First-principles data

delafossite ScCuO2 in R-3m (+4.5% biaxial strain in the (11-20) plane, other dimensions held) was studied in PBEsol, where its E_strain equals 57.15 meV per atom and its average in-plane stress (tensile positive) equals 14.86 GPa. ZrTiTe4 in P2/m (-2.4% biaxial strain in the (100) plane) was studied in rev-vdW-DF2, where its E_strain equals 9.081 meV per atom and its average in-plane stress (tensile positive) equals -2.189 GPa. tetragonal SnHgCuAgTe4 in I-4, No. 82 ([100] axis strained uniaxially by +3%) was studied in PBEsol, where its E_strain equals 2.521 meV per atom and its axial stress under uniaxial loading (tensile positive) equals 0.882 GPa. tetragonal Cr4Ta5 in I4/mmm, No. 139 (biaxial ε∥ = -2%, (110) plane) was studied in SevenNet-l3i5 (machine-learned potential), where its E_strain equals 8.117 meV per atom and its average in-plane stress (tensile positive) equals -4.452 GPa. W3Mo2 in Fmmm (-0.75% uniaxial strain along [001]) was studied in SevenNet-l3i5 (machine-learned potential), where its E_strain equals 0.587 meV per atom and its axial stress under uniaxial loading (tensile positive) equals -1.548 GPa. orthorhombic ZnBa2S3 in Pnma, No. 62 (biaxial ε∥ = -0.8%, (001) plane) was studied in PET-OMat-S+D3(BJ) (machine-learned potential), where its E_strain equals 0.883 meV per atom and its average in-plane stress (tensile positive) equals -0.676 GPa. Hf2SnS4Se2 in P3m1 (-0.75% biaxial strain in the (0001) plane) was studied in SevenNet-l3i5+D3(BJ) (machine-learned potential), where its E_strain equals 1.189 meV per atom and its average in-plane stress (tensile positive) equals -1.125 GPa. Within PBEsol, orthorhombic ordered Cd0.5Hg0.5S in Pna2_1, No. 33 (biaxial ε∥ = -0.75%, (001) plane) is found to have an E_strain of 0.833 meV per atom and an average in-plane stress (tensile positive) of -0.711 GPa. Within PET-MAD-S 1.6+D3(BJ) (machine-learned potential), monoclinic ScBr2I in C2/m, No. 12 (biaxial ε∥ = -2.4%, (001) plane) is found to have an E_strain of 6.192 meV per atom and an average in-plane stress (tensile positive) of -1.301 GPa. Within CHGNet 0.3.0+D3(BJ) (machine-learned potential), trigonal AlGa3TeSe3 in P3m1, No. 156 ((0001) in-plane biaxial strain of +1.5%, no out-of-plane cell relaxation) is found to have an E_strain of 3.491 meV per atom and an average in-plane stress (tensile positive) of 1.248 GPa. A15 Ta3Au in Pm-3n (-3% biaxial strain in the (111) plane) was studied in PET-OMat-S (machine-learned potential), where its E_strain equals 15.04 meV per atom and its average in-plane stress (tensile positive) equals -5.188 GPa. beta′-CdAg (biaxial ε∥ = +2.25%, (001) plane) was studied in r2SCAN (remark: doubtful), where its E_strain equals 1.745 meV per atom. Within PET-MAD-S 1.6 (machine-learned potential), monoclinic HgPb5S6 in C2/m, No. 12 (biaxial ε∥ = -0.8%, (001) plane) is found to have an E_strain of 0.780 meV per atom and an average in-plane stress (tensile positive) of -0.610 GPa. Within PET-OMat-S (machine-learned potential), orthorhombic Zr2HfN in Cmc2_1, No. 36 ((010) in-plane biaxial strain of -4.5%, no out-of-plane cell relaxation) is found to have an E_strain of 72.89 meV per atom and an average in-plane stress (tensile positive) of -16.07 GPa. monoclinic Co7Nb2 in C2/m, No. 12 (biaxial ε∥ = -1.6%, (100) plane) was studied in MACE-MPA-0 (machine-learned potential), where its E_strain equals 5.897 meV per atom and its average in-plane stress (tensile positive) equals -4.909 GPa. cubic ZnCa3O in Pm-3m, No. 221 ((110) in-plane biaxial strain of +2%, no out-of-plane cell relaxation) was studied in MACE-MPA-0 (machine-learned potential), where its E_strain equals 6.203 meV per atom and its average in-plane stress (tensile positive) equals 2.094 GPa. scheelite-type ScVO4 in I41/a (+1% biaxial strain in the (001) plane) was studied in r2SCAN, where its E_strain equals 2.031 meV per atom and its average in-plane stress (tensile positive) equals 3.361 GPa. Within optB86b-vdW, rhombohedral ordered GeS0.5Te0.5 in R3m, No. 160 (biaxial ε∥ = +1.5%, (0001) plane) is found to have an E_strain of 3.180 meV per atom and an average in-plane stress (tensile positive) of 1.429 GPa. Within r2SCAN, trigonal GaIn3PAs3 in P3m1, No. 156 (biaxial ε∥ = +1.5%, (0001) plane) is found to have an E_strain of 4.802 meV per atom and an average in-plane stress (tensile positive) of 1.930 GPa. Within PET-OMat-S (machine-learned potential), monoclinic Cd4KRbCs2P4 in C2/m, No. 12 (biaxial ε∥ = +2%, (010) plane) is found to have an E_strain of 4.250 meV per atom and an average in-plane stress (tensile positive) of 1.029 GPa. tetragonal ordered Ta0.5Nb0.5Rh3 in P4/mmm, No. 123 ((001) in-plane biaxial strain of -4.5%, no out-of-plane cell relaxation) was studied in PET-OMAD-S (machine-learned potential), where its E_strain equals 122.7 meV per atom and its average in-plane stress (tensile positive) equals -35.16 GPa. NbMoIr6 in P-6m2 (+1.6% uniaxial strain along [1-100]) was studied in r2SCAN, where its E_strain equals 5.943 meV per atom and its axial stress under uniaxial loading (tensile positive) equals 8.109 GPa. tetragonal Al2NiRu in P4/mmm, No. 123 (biaxial ε∥ = +3%, (100) plane) was studied in r2SCAN (remark: doubtful), where its E_strain equals 26.27 meV per atom. orthorhombic Co2IrW in Cmcm, No. 63 (biaxial ε∥ = -1.6%, (010) plane) was studied in PET-OMat-S (machine-learned potential), where its E_strain equals 11.99 meV per atom and its average in-plane stress (tensile positive) equals -9.747 GPa. tetragonal Pd6YSb in P4/mmm, No. 123 (+2.4% [001] uniaxial strain, lateral dimensions fixed) was studied in PET-MAD-S 1.6 (machine-learned potential), where its E_strain equals 5.573 meV per atom and its axial stress under uniaxial loading (tensile positive) equals 4.374 GPa. monoclinic Al2Mg3SiO8 in Cm, No. 8 (biaxial ε∥ = +1%, (010) plane) was studied in PBEsol, where its E_strain equals 1.502 meV per atom and its average in-plane stress (tensile positive) equals 2.680 GPa. Within PET-MAD-S 1.6 (machine-learned potential), Mg2RhIn in Cmcm (+3.6% shear strain between [001] and [010]) is found to have an E_strain of 1.740 meV per atom and a shearing stress of 0.873 GPa. Within EAM (force field), FePt2Pd6 in C2/m (+4.5% shear strain between [001] and [010]) is found to have an E_strain of 7.881 meV per atom and a shearing stress of 3.877 GPa. monoclinic Cu3Ni2Ru in Pm, No. 6 (biaxial ε∥ = +1%, (010) plane) was studied in MACE-MPA-0 (machine-learned potential), where its E_strain equals 2.325 meV per atom and its average in-plane stress (tensile positive) equals 3.071 GPa. Within r²SCAN+D3(BJ)-ATM, monoclinic GaSr2P2O8F2 in P2_1/c, No. 14 (biaxial ε∥ = +0.75%, (001) plane) is found to have an E_strain of 0.700 meV per atom and an average in-plane stress (tensile positive) of 1.165 GPa. InBi2 in P6/mmm (+0.8% uniaxial strain along [1-100]) was studied in PET-OMAD-S (machine-learned potential), where its E_strain equals 0.052 meV per atom and its axial stress under uniaxial loading (tensile positive) equals 0.078 GPa. Within r2SCAN, tetragonal K2CsAsO4 in I-42m, No. 121 ([110] axis strained uniaxially by -1%) is found to have an E_strain of 0.099 meV per atom and an axial stress under uniaxial loading (tensile positive) of -0.150 GPa.